First-principles data

MACE-MPA-0 (machine-learned potential) run on Cd5Zn2SSe6 (R3m), neutral Cd-on-Zn antisite (site 2 of 2), 42 atoms per supercell, pure elements as reference finished: formation energy E_f = 0.04 eV